Calculated properties

[GW (G0W0 from HSE06)] YTlPbI6 (P312): computed smallest direct gap = 4.726 eV
[HSE06 hybrid DFT] SrCaPt3Zn (R3m, #160), -1.5% [1-100] uniaxial strain: density of states within about 0.2 eV of the Fermi level = 0.242 states/eV per atom, energy relative to the unstrained cell = 2.267 meV/atom, uniaxial stress, positive in tension = -2.563 GPa
[r2SCAN meta-GGA] HfTi3Mo2Pt2 (I4mm), +2.4% biaxial strain in the (110) plane (remark: without LO-TO splitting): highest zone-center phonon frequency = 279 cm-1
[PET-MAD-S 1.6 (machine-learned potential)] MgPb4Se2S3 (Imm2, #44): formation energy = -0.83 eV/atom